| compound | space group | system | theory | remark | result |
|---|---|---|---|---|---|
| pseudomorphic Co on Pt(111) | - | 1 monolayer | r²SCAN+rVV10 | the slab's magnetism may be an artefact | work function Φ 4.70 eV; shortest distance between the first layer and substrate Pt atoms 2.55 Å; Bader charge per atom in the first layer 0.27 e; absolute Hirshfeld spin moment per atom of the top layer 2.14 μ_B; surface-layer d-band centre with respect to the Fermi level -1.70 eV |
| Rh(111) substrate with a pseudomorphic Pt coating | - | 2-layer film | r²SCAN+rVV10 | the slab's magnetism may be an artefact | work function Φ 5.88 eV; shortest distance between the first layer and substrate Rh atoms 2.74 Å; Bader charge per atom in the first layer -0.04 e; absolute Hirshfeld spin moment per atom of the top layer 0.00 μ_B; surface-layer d-band centre with respect to the Fermi level -2.51 eV |
| Pt | Fm-3m, #225 | free-standing (111) slab, 2.26 nm thick,, number of atomic layers N = 10 | r²SCAN on rescaled PBEsol geometries | this method missed its lab check on elements' work functions | work function 5.77 eV |
| W | Im-3m, #229 | free-standing wire, 1.65 nm across and running along [111],, 37 atoms/cell | r2SCAN | this method missed its lab check on elements' work functions | work function 4.67 eV |
| initially bare Ag(100), after adsorbing 3.0 Br per nm² | - | 1.33 nm² cell | r²SCAN+rVV10 | this method missed its lab check on level shifts | work function Φ 5.02 eV; work function change relative to the unmodified surface 0.75 eV |
| RhAl | Pm-3m, #221 | free-standing (100) slab, 1.04 nm thick,, atomic layers: 7, termination: Al on both faces | RPBE on rescaled r²SCAN geometries | this method missed its lab check on elements' work functions; the relaxation wasn't fully converged | work function 3.84 eV |
| Rh | Fm-3m, #225 | free-standing wire, 0.56 nm across and running along [111],, 12 atoms/cell | PBEsol on rescaled r²SCAN geometries | this method missed its lab check on elements' work functions | work function 4.54 eV |
| Ag single atom + V_S(top) in free-standing 1T-TiS2 monolayer | - | adsorbed state reached from the upper face, periodic substrate layer of 47 atoms | r²SCAN+rVV10 | - | adatom-side work function 5.46 eV |